Simulation summary

Formula; Symmetry; Functional; Result
Pt4CuSn; C2/m; r2SCAN; "field gradient Vzz (Cu) 2.26 ×10²¹ V/m²; field gradient's asymmetry (Cu) 0.38; quadrupole coupling size (Cu) 12.0 MHz; highest NQR line (Cu) 6.15 MHz; field gradient Vzz (Sn) -5.64 ×10²¹ V/m²; field gradient's asymmetry (Sn) 0.59"
silver chromium tin selenide (AgCrSnSe4); Imma; r2SCAN; "field gradient Vzz (Sn) -2.97 ×10²¹ V/m²; field gradient's asymmetry (Sn) 0.26"
TlGdTe2; R-3m; r2SCAN+rVV10; "field gradient Vzz (Te) 3.63 ×10²¹ V/m²; field gradient's asymmetry (Te) 0.00"
Mg3Rh2PtIn3; P-62m; r2SCAN; "field gradient Vzz (Mg) -1.31 ×10²¹ V/m²; field gradient's asymmetry (Mg) 0.36; quadrupole coupling size (Mg) 6.29 MHz; highest NQR line (Mg) 1.84 MHz; field gradient Vzz (Rh) 2.13 ×10²¹ V/m²; field gradient's asymmetry (Rh) 0.00"